r²SCAN+rVV10 with HSE06 band edges run on orthorhombic iron diphosphide (001)/silica(101) (P41212), lattice match 3 finished: valence offset (film less substrate) = 3.13 eV, conduction offset (film less substrate) = -2.81 eV
r²SCAN+rVV10 run on double-layer PbBi2Te2S2 (remark: this method failed a lab check: work of separation) finished: work of separation = 0.295 J/m²
HSE06+SOC run on InGaAs (25% In)/AlAsSb (37.5% Sb) heterojunction, pseudomorphic on InP(110) finished: electron barrier from the first layer into the second = 0.870 eV, hole barrier from the first layer into the second = 0.166 eV, calculated first layer's gap = 0.532 eV, calculated second layer's gap = 1.57 eV
r²SCAN+rVV10 run on I4/mmm Sr2TiO4(001) on P4mm BaTiO3(100) finished: work of separation = 3.09 J/m², shortest distance across = 1.92 Å, interface dipole = -2.82 eV